Calculated properties

DFT-PBEsol predicts that the band of the bend of GeH bonded to three Ge (2 modes per cell) at the reacting site after the step S-H* + MoO2Cl2 → S-MoO2Cl* + HCl on (2×1)-reconstructed Ge(100) surface with each dimer capped by one SH and one H and all SH on the same side of the row (1.3 nm² cell) (remark: not checked against measurements; the product may have lower forms) has an I$_{IR}$ per cell (E ⊥ surface) of 0.1 km/mol.
PBE0-D3(BJ)//ωB97X-D3(BJ) predicts that the BH$_2$Cl···AlH$_2$Cl product complex formed by gas-phase ligand exchange between BHCl$_2$ and AlH$_3$ (singlet) (remark: not checked against measurements) has an enthalpy at 298 K with respect to the infinitely separated reactants of -217.5 kJ/mol.
r2SCAN+rVV10 on rev-vdW-DF2 geometries gives an ordered monolayer of the phosphonic acid C11H25O3P (R-PO(OH)2 → RPO3H* + H*, R = undecyl, H* on a surface anion) on bare SnO$_2$(110) in the rutile structure (4.66 molecules per nm², 2 per cell) (remark: this kind of calculation missed its lab check; sensitive to the slab's thickness; such changes were mostly too negative; not every molecule is bonded to the surface; a proton has passed between the heads, so the equation gives their average form) a ΔWF upon coating (vacuum-level offset, band bending not included) of -1.49 eV.
LAK on r2SCAN geometries predicts that an In atom (bonded to 6 O; 2.52 Å from the defect) at interstitial H (charge -1; as a hydroxyl; nearest metals In at 2.3 Å, Zn at 2.5 Å, In at 2.5 Å, In at 2.7 Å and Zn at 3.0 Å) in a-In–Ga–Zn–O with cation ratio In:Ga:Zn = 5:1:3 (remark: such values missed their lab check, which had only other elements; a learned potential made the glass; metals trap two of the electrons, and in HSE06 such forms are almost never as stable as charge +1; includes a lasting rearrangement of the glass) has a C_Q (e²qQ/h) of ¹¹⁵In of 191 MHz.
r2SCAN ΔSCF on r2SCAN+rVV10 geometries predicts that a Cl atom (bonded to W; Cl-W 2.26 Å) of intact adsorbed WOCl4 on 0.25 ML O(fcc)/Ir(111)-(2×2) (coverage 0.98 per nm²) (remark: its lab check passed, but had no case like this; partly dissociated, with a bond stretched by over 18%; at best metastable, as a reacted form is lower; a bond of the surface opens) has a BE(Cl 2p3/2) relative to the Fermi edge with single-line experimental calibration of 198.16 eV.
DFT-r2SCAN predicts that a Ga atom (neighbours O at 1.80, 1.91, 1.98, 2.03 and 2.09 Å; nearest metal Ga at 2.99 Å; 2.48 Å from the defect) at interstitial H (charge +1; as a hydroxyl; nearest metals Zn at 2.5 Å, Ga at 2.5 Å, Zn at 2.5 Å, Zn at 2.6 Å and Ga at 2.8 Å) in amorphous gallium zinc oxide with an atomic Ga:Zn ratio of 1:1 (remark: not checked against measurements; a learned potential made the glass; includes a lasting rearrangement of the glass; without the cell's charged background, about 0.2 eV higher per unit of positive charge; with the core hole its sign may differ) has a Ga 1s binding energy shift in the initial-state approximation, relative to the Ga mean in the pristine film of 0.35 eV and a change in the atom's initial-state Ga 1s binding energy on introducing the defect of 0.45 eV.
DFT-r2SCAN gives a Ga atom (bonded to 4 O; 3.72 Å from the defect) at an O vacancy holding two H (charge +2; as one H on metal and a hydroxyl; the missing O was bonded to 2 Ga and 1 Zn; nearest metals Ga at 1.9 Å, Ga at 1.9 Å, Ga at 2.9 Å, Zn at 3.0 Å and Zn at 3.3 Å) in amorphous gallium zinc oxide with an atomic Ga:Zn ratio of 1:2 (remark: not checked against measurements; a learned potential made the glass; without the cell's charged background, about 0.2 eV higher per unit of positive charge; with the core hole its sign may differ) a Ga 1s binding energy shift in the initial-state approximation, relative to the Ga mean in the pristine film of 0.36 eV and a change in the atom's initial-state Ga 1s binding energy on introducing the defect of 0.13 eV.
rev-vdW-DF2 gives Al(CH$_3$)$_3$ on the Al-terminated (110) surface of D0₂₃ ZrAl$_3$ (remark: some starts fell apart, so it may be short-lived) a nearest-neighbour distance from adsorbate Al to surface Al of 2.61 Å, a shortest Al–Zr bond length between adsorbate and surface of 2.99 Å, a shortest C–Al bond length between adsorbate and surface of 2.18 Å and a length of the longest Al-C bond within the adsorbed species of 2.25 Å.
DFT-r2SCAN gives the (Ca$_\text{Ga}$–P$_\text{N}$) defect complex in alpha-GaN (net spin 0 μB at charge +3 and 1 μB at charge +2, in a metastable form at charge +3) (remark: it has rearranged away from the named sites; one charge is never the lowest (negative U); the same atoms are lower as another defect; one charge would lose its carrier to a band; such energies were too low in their lab check) an E$_{em}$^vert (e⁻ capture, initial q = +3) of 2.18 eV and a vertical valence-band-to-defect transition energy, initial charge +3 of 0.19 eV.
DFT-HSE06 predicts that the (In$_\text{Hf}$–N$_\text{O}$) defect complex in m-HfO$_2$ (charge +1, spin 1/2, on the O site with 3 Hf at a mean 2.08 Å, about C1 symmetry, nucleus: Hf with 7 O at 2.03 to 2.24 Å, 3.08 Å from the atom with the most spin) (remark: the isotropic part lacks core polarization) has a ¹⁷⁷Hf HFC principal value A$_{ii}$ (lowest in magnitude) of 22.5 MHz, a ¹⁷⁷Hf principal hyperfine coupling constant (middle by magnitude) of 22.9 MHz and a principal component of A(¹⁷⁷Hf) with the largest absolute value of 30.5 MHz.
B3LYP-D4/C-PCM with no outer waters predicts that the aqueous [MoO(SO$_4$)(OH)(H$_2$O)$_3$] complex (distorted octahedral, doublet, ligand bound by 1 sulfuryl O; ligand, in any protonation state: sulfate) has a sulfuryl O–Mo bond distance of 1.980 Å, a length of the terminal Mo–oxo bond of 1.675 Å, a length of the Mo–O(H) bond of 1.896 Å, a d$_{min}$(Mo–OH2) of 2.126 Å and a d$_{max}$(Mo–OH2) of 2.312 Å.
PBEsol on HSE06 geometries predicts that the (La$_\text{Zr}$–Ti$_\text{Hf}$) defect complex in ordered Hf$_{0.5}$Zr$_{0.5}$O$_2$ (Pc) (polar orthorhombic phase, Hf and Zr in alternate (001) planes, charge 0, spin 1/2, about C1 symmetry, nucleus: Ti with 7 O at 1.82 to 2.59 Å, part of the defect, 2.59 Å from the atom with the most spin) (remark: a lower, rearranged state exists) has a local spin population from Voronoi analysis of -0.016 electrons.
DFT-r2SCAN gives dissolved Li in RhAl (Pm-3m) (rich limits set by the pure elements or spontaneous vacancies, ignoring other compounds) (remark: this method missed its lab check; may not be converged with the cell's size; this route is in doubt) an equilibrium activation energy for diffusion by the Al vacancy mechanism, relative to its most stable site (Rh-rich limit) of 2.49 eV and a Q (V_Al mechanism, equilibrium, Al-rich, from the most stable site) of 4.67 eV.
a collision-limit estimate on r2SCAN-D4//PBE0-D3(BJ) gives the gas-phase reaction Ti(hmds)(OMe)3 → Ti(OMe)3 + hmds (hmds: bis(trimethylsilyl)amido) (remark: not checked against measurements) a log10 k$_∞$ (s⁻¹), upper bound, 200 °C of -19.2, a log10 k$_∞$ (s⁻¹), upper bound, 300 °C of -12.0 and a log10 k$_∞$ (s⁻¹), upper bound, 400 °C of -7.0.
DFT-r2SCAN gives the bcc Mo Σ19 (116)[1$\bar{1}$0] symmetric tilt grain boundary containing V (substituting for Mo 3.8 Å from the boundary plane, one solute atom per 0.61 nm²) (remark: this method missed its lab check) an energy of the segregated solute minus that of the solute on a substitutional site in bulk Mo of 0.03 eV.
DFT-HSE06 gives O-site N near the a-Al$_2$O$_3$/a-InGa$_3$Zn$_2$O$_8$ interface (6.3 Å into the amorphous InGa3Zn2O8 from interface 1, at a site bonded to 1 Ga + 2 In + 1 Zn) (remark: one site in one model; this method missed its lab check) an isotropic part of the 14N hyperfine tensor at the atom with the largest spin, charge state +4 of 42.7 MHz.
HSE06 ΔSCF predicts that an O atom (bonded to 1 H at 0.97 Å, 1 Zn at 1.94 Å and 1 In at 2.15 Å; bonded to the added H; 1.8 Å into the amorphous InGaZnO4 from the interface) at Cu on Ga's site with added H (charge -1; 3.7 Å into the amorphous InGaZnO4 from the interface) in a stack of amorphous InGaZnO$_4$ capped with amorphous SiO$_2$ (model no. 2) (remark: atoms' shifts narrowly missed their lab check; one small model of the interface; includes a wider rearrangement of the stack; a lower structure may be missing) has an O 1s CLS vs. the same atom with the defect absent of 1.39 eV.
DFT-r2SCAN predicts that diffusion of the pair of substitutional Cu and a vacancy on Si sites in bulk fluorite NiSi2 (remark: not checked against measurements) has a barrier to migration of 1.65 eV.
ωB97X-D3(BJ) predicts that the MoH(CH$_2$CHCH$_2$)$_3$···CH$_2$CHCH$_2$SiH$_2$SiH$_3$ product complex formed by gas-phase ligand exchange between Mo(CH$_2$CHCH$_2$)$_4$ and Si$_2$H$_6$ (singlet) has a length of the Mo–C bond that is cleaved in the reaction of 3.88 Å, a MBO(Mo–C) for the bond broken during the reaction of 0.03, a length of the Si–H bond that is cleaved in the reaction of 1.72 Å, a MBO(Si–H) for the bond broken during the reaction of 0.38, a r_Mo–H (bond formed during the reaction) of 1.71 Å and a Mayer bond order of the Mo–H bond formed in the reaction of 0.52.
B3LYP-D4/C-PCM gives the aqueous reaction of the OH⁻ ion with Hf(OH)$_3$-NHHf(OH)$_3$ (a model cluster for the oxidised surface of hafnium nitride) that breaks the Hf–N bond (3 further explicit waters, etchant at 1 mol/L, hydrolysis) (remark: this method missed its lab check; the metal has fewer neighbors than in many solids, so may react far more easily than its film; the metal may hold too few waters; ωB97M-V's barriers on metals are below measured ones; forms with a further bridge, which can be much lower, were left out) a free energy rise between the two structures that determine the ωB97M-V barrier (25 °C) of 49.2 kJ/mol.
r2SCAN+rVV10 predicts that the reaction N-H* + AlH3(NMe3) → N-AlH2(NMe3)* + H2 (first ligand exchange) on AlN(10-10), with one NH2 on each top Al and one H on each top N (0.93 nm² cell) has a calculated gap between the highest occupied and lowest unoccupied levels of the unreacted thin slab (surface states included) of 4.14 eV.
r2SCAN+rVV10 gives the etch step (*O)SiF3 + H2O(g) → *OH + SiF3(OH)(g) (H2O breaking the last Si-O back bond; once the site has reacted with 2 HF) on amorphous SiO$_2$ surface bearing 1.4 free OH groups per square nanometer (at the Si that starts bonded to F at 1.56, F at 1.57, F at 1.58 and O at 1.59 Å, whose 1.59 Å bond breaks, 1.45 nm² cell) (remark: one patch of a glass that a learned potential made; one site of one small amorphous model; the surface is metastable, as it has a lower form) a position of the slab's highest occupied electronic level after the step and loss of any gaseous product (vacuum level set to zero) of -7.74 eV, an E$_{LUMO}$ − E$_{vac}$ of the slab (after the step, any gaseous product desorbed) of -1.81 eV and a dipole moment change Δμ$_z$ per cell (z pointing out of the surface, after minus before the step, any volatile product removed) of 0.49 e Å.
rev-vdW-DF2 gives a TiI₄ surface species on the silicon termination of C54-TiSi₂(111) with N(CH₃)₂ preadsorbed at an areal density of 3.7 nm⁻² (in-plane cell area 1.36 nm²) (remark: this method missed its lab check on clean surfaces) an energy of adsorption (negative = exothermic) of -0.79 eV.
RPBE on r2SCAN geometries gives the Be$_\text{Si}$ defect in orthorhombic Ni$_2$Si (Pnma) (remark: not checked against measurements) a Be impurity formation energy, referenced to bulk Be and bulk Si of 0.32 eV.
transition-state theory with Eckart tunneling on r2SCAN-D4//ωB97X-D3(BJ) gives the gas-phase protolysis Pt(CH3)CpCl2 + HCl → PtCpCl3 + CH4 (remark: the same calculation in ωB97M-V missed its lab check on rates) a log10(k$_∞$/cm³ molecule⁻¹ s⁻¹) at 100 °C of -32.8, a log10(k$_∞$/cm³ molecule⁻¹ s⁻¹) at 200 °C of -28.5, a log10(k$_∞$/cm³ molecule⁻¹ s⁻¹) at 300 °C of -25.7 and a log10(k$_∞$/cm³ molecule⁻¹ s⁻¹) at 400 °C of -23.7.
ωB97M-V/SMD//B3LYP-D4 gives TS-2 of the water attack cleaving the Si–Si bond in SiH$_2$(SiH$_3$)-SiH$_3$, a silicon cluster model, in aqueous solution (6 further explicit waters, in pure water, direct path with no adduct; at this point: H transfer) an IAO partial charge of the central Si of 0.83 e and a charge of the departing Si atom in the intrinsic atomic orbital basis of -0.09 e.
r2SCAN with HSE06 band edges gives the Fe$_\text{Al}$ defect in cubic ordered Ga$_{0.75}$Al$_{0.25}$P (P$\bar{4}$3m) (an ordered alloy) (remark: this method missed its lab check) an upper limit of the stable charge-state range of 0.00 e.
r2SCAN+rVV10 gives a wurtzite Ga$_{0.67}$Sc$_{0.33}$N(0001) film sandwiched between two W(110) electrodes under short-circuit boundary conditions (8 cation planes thick, ordered alloy with zigzag chains of the rarer cation, bcc W strained to fit the film, single domain, planes counted from the interface that the polarization points away from) (remark: not checked against measurements; an interface reacted) a layer-resolved out-of-plane cation–anion polar shift (cation layer 1) of 0.85 Å, a layer-resolved out-of-plane cation–anion polar shift (cation layer 2) of 0.59 Å, a layer-resolved out-of-plane cation–anion polar shift (cation layer 3) of 0.59 Å, a layer-resolved out-of-plane cation–anion polar shift (cation layer 4) of 0.60 Å, a layer-resolved out-of-plane cation–anion polar shift (cation layer 5) of 0.60 Å and a layer-resolved out-of-plane cation–anion polar shift (cation layer 6) of 0.60 Å.
HSE06 ΔSCF on r2SCAN geometries gives an O atom (neighbours In at 2.12 Å (which has 5 O), In at 2.19 Å (4 O), In at 2.33 Å (5 O), Zn at 2.37 Å (4 O); 2.43 Å from the defect) at an O vacancy (charge +2; the missing O was bonded to 3 In; nearest metals In at 2.3 Å, In at 2.5 Å, In at 2.8 Å, In at 3.2 Å and In at 3.2 Å) in amorphous indium zinc oxide with an atomic In:Zn ratio of 5:1 (remark: not checked against measurements; a learned potential made the glass; without the cell's charged background, about 0.2 eV higher per unit of positive charge) an O 1s BE shift vs. mean O BE of the defect-free film of 1.14 eV.
ωB97X-D3(BJ) gives the homogeneous gas reaction in which Rh(CH$_2$CHCH$_2$)(CO)$_2$ and SiCl(CH$_3$)$_3$ swap ligands to yield RhCl(CO)$_2$ and Si(CH$_2$CHCH$_2$)(CH$_3$)$_3$ a relative entropy ΔS of the singlet TS in step 2 of 2 at 298 K and 1 bar (separated reactants as zero) of -195.0 J/(mol K) and a vibrational zero-point term in H(TS) − H(separated reactants) for elementary step 2 of 2 along the singlet route of 7.3 kJ/mol.
ωB97M-V//ωB97X-D3(BJ) predicts that the gas-phase oxidative addition TaHCp2 + HI → TaH2Cp2I (remark: this method missed its lab check on transition metals' reaction enthalpies; strong spin-orbit coupling is left out) has an enthalpy change from reactants to products at 298 K of -211.5 kJ/mol, a ΔG of reaction at 100 °C and 1 bar of -145.8 kJ/mol, a ΔG of reaction at 200 °C and 1 bar of -127.7 kJ/mol, a ΔG of reaction at 300 °C and 1 bar of -109.5 kJ/mol and a ΔG of reaction at 400 °C and 1 bar of -91.3 kJ/mol.
DFT-PBEsol gives chromium hopping between interstitial positions in rutile GeO$_2$ (P4$_2$/mnm) (path: the lowest for long-range travel along one line, charge +3) (remark: a rival form or path lies close; the supercell may bias an open shell's anisotropy; not checked against measurements) a lowest principal component of the activation elastic dipole tensor, transition state minus the orientation average of the ground state (positive if the crystal expands) of -8.8 eV, a second-largest eigenvalue of the migration dipole tensor P$_{sad}$ − ⟨P$_{gs}$⟩, ground state averaged over its orientations, positive sign for dilation of 6.0 eV and a highest principal value of the activation elastic dipole tensor (saddle point minus orientation-averaged ground state, positive for expansion) of 14.3 eV.